Calculated properties

zirconium trialuminide (I4/mmm, No. 139), complex of a vacancy on the aluminum sublattice and a nitrogen interstitial, V_Al on Wyckoff 4e, D0_23-type / r²SCAN (remark: not checked against measurements) / formation energy relative to the most stable N site in the extreme Al-rich limit, where a native defect has zero formation energy: 1.99 eV / formation energy relative to the most stable N site in the extreme Zr-rich limit, where a native defect has zero formation energy: 0.25 eV / formation energy relative to the most stable N site, at the midpoint of the chemical potential range: 0.72 eV
Rh₂Si (rhodium silicide) (Pnma, No. 62), substitutional N (N_Si) in the off-centre configuration / RPBE (remark: not checked against measurements) / formation energy relative to the most stable N site in the extreme Si-rich limit, where a native defect has zero formation energy: 2.09 eV / formation energy relative to the most stable N site, at the midpoint of the chemical potential range: 0.14 eV
Al-Mo compound Al₈Mo₃ (C2/m, No. 12), complex of a vacancy on the aluminum sublattice and a nitrogen interstitial, Al vacancy at the 4i site, nearest neighbor Al at 2.65 Å, β = 101° / PBEsol (remark: not checked against measurements) / formation energy relative to the most stable N site in the extreme Al-rich limit, where a native defect has zero formation energy: 2.29 eV / formation energy relative to the most stable N site in the extreme Mo-rich limit, where a native defect has zero formation energy: 1.34 eV / formation energy relative to the most stable N site, at the midpoint of the chemical potential range: 1.80 eV